{"formula": "WMo2Ru3", "sg": "P-6m2", "xc": "PET-OMat-S (machine-learned potential)", "bulk modulus B [GPa]": 260}
{"formula": "Ni3AlTe4", "sg": "I-42m", "xc": "PET-OMat-S (machine-learned potential)", "bulk modulus B [GPa]": 63}
{"formula": "MnAu3", "sg": "I4/mmm", "xc": "DFT (PBEsol)", "bulk modulus B [GPa]": 159}
{"formula": "Zn2Ge2P3Sb", "sg": "C2", "xc": "hybrid DFT (HSE06)", "bulk modulus B [GPa]": 73}
{"formula": "MgCuAs", "sg": "P63mc", "xc": "PET-OMat-S (machine-learned potential)", "bulk modulus B [GPa]": 84}
{"formula": "HfPd2Cu", "sg": "I4/mmm", "xc": "DFT (PBEsol)", "bulk modulus B [GPa]": 187}
{"formula": "MnFe2Pd4Ni5", "sg": "P4/mmm", "xc": "DFT (PBEsol)", "bulk modulus B [GPa]": 207}
{"formula": "Sr2Mg3CdSb2Bi2", "sg": "Cm", "xc": "PET-OMat-S (machine-learned potential)", "bulk modulus B [GPa]": 35}
{"formula": "HfTa4C4", "sg": "I4/m", "xc": "PET-OMAD-S (machine-learned potential)", "bulk modulus B [GPa]": 239}
{"formula": "Ti6AsPO", "sg": "Cm", "xc": "MACE-MPA-0 (machine-learned potential)", "bulk modulus B [GPa]": 158}
{"formula": "Tl3In5Te4", "sg": "P3m1", "xc": "PET-OMAD-S (machine-learned potential)", "bulk modulus B [GPa]": 26}
{"formula": "Y2Co2Zn", "sg": "Immm", "xc": "DFT (PBEsol)", "bulk modulus B [GPa]": 100}
{"formula": "SrAg2GeSi", "sg": "I4mm", "xc": "PET-OMat-S (machine-learned potential)", "bulk modulus B [GPa]": 63}
{"formula": "FrRbK2Br2Cl2", "sg": "P2/m", "xc": "DFT (PBEsol)", "bulk modulus B [GPa]": 15}
{"formula": "LaIr2Ge", "sg": "I41/amd", "xc": "MACE-MPA-0 (machine-learned potential)", "bulk modulus B [GPa]": 140}
{"formula": "Mg2Sc6O", "sg": "Fm-3m", "xc": "MACE-MPA-0 (machine-learned potential)", "bulk modulus B [GPa]": 71}